First-principles data

According to r²SCAN+rVV10, a surface Ge atom (bonded to 2 Ge, and to Mo of the adsorbate; 0.1 Å below the adsorbate-free surface's top heavy atom) beside the adsorbed product of the step MoO2Cl* → MoO2* + Cl* (earlier: MoO2Cl2 dissociates at its bond to Cl) on bare Ge(100), with buckled dimers (p(2×2)) (coverage 0.78 per nm²) (remark: the product may have lower forms) has a smallest bonded Ge–Ge distance of 2.47 angstrom, an upper end of the Ge–Ge bond-length range of 2.49 angstrom and a Ge(surface)-Mo(adsorbate) bond distance of 2.43 angstrom.